Simulation summary

When a surface W atom (bonded to 10 W, and to C of the adsorbate; level with the adsorbate-free surface's top heavy atom) beside intact adsorbed Ta(NMe2)5 on clean (110) surface of tungsten (adsorbed at a surface density of 0.88 × 10¹⁴ per cm²) is calculated with RPBE ΔSCF on r²SCAN+rVV10 geometries (remark: its lab check passed, but had no case like this; partly dissociated, with a bond stretched by over 18%; at best metastable, as a reacted form is lower), the W 4f7/2 core-level binding energy relative to E$_F$ (calibrated against one experimental peak) is 31.18 eV and the tungsten 4f7/2 core-electron binding energy shift (ΔCEBE) from the same level in the substrate is -0.21 eV.